## amorphous InGaZnO₄, O atom (bonded to 2 In and 1 Ga; 2.80 Å from the defect) at an O vacancy holding one H (charge -1; as H on metal; the missing O was bonded to 2 Ga and 1 Zn; nearest metals In at 2.0 Å, In at 2.1 Å, In at 2.4 Å, Ga at 2.8 Å and Ga at 3.5 Å)
r2SCAN meta-GGA results
remark: such values missed their lab check; a learned potential made the glass; it may ionize in a larger cell; metals trap two of the electrons, and in HSE06 such forms are almost never as stable as charge +1
quadrupole coupling C_Q of ¹⁷O: 5.73 MHz
field-gradient asymmetry η: 0.50